SnGe5Se6 (Pm)
functional: GGA-PBEsol
mean distance from the Se site to its 6 nearest neighbours: 2.846 Å

monoclinic ordered Sn0.25Ge0.75Se (No. 8)
functional: GGA-PBEsol
mean distance from the Se site to its 6 nearest neighbours: 2.848 Å